Simulation summary

With r2SCAN, we obtain for an ordered alloy with B on 1 of 4 Al sites in AlN (P63mc) (wurtzite structure, neutral Al3BN4 cell of symmetry Cm, B fills whole (0001) planes, in tension along [0001], other stresses relaxed) (remark: the cell distorts with no load, and only one orientation of that was followed; B has broken a bond, so the cell is no longer wurtzite) a bond distance r_Al–N (bond with the largest elongation, ε_tensile = 12.5%) of 2.076 Å, a bond distance r_Al–N (bond with the largest elongation, ε_tensile = 15%) of 2.148 Å, a bond distance r_Al–N (bond with the largest elongation, ε_tensile = 17.5%) of 2.249 Å, a bond distance r_Al–N (bond with the largest elongation, ε_tensile = 18.8%) of 2.298 Å and a bond distance r_Al–N (bond with the largest elongation, ε_tensile = 20%) of 2.362 Å.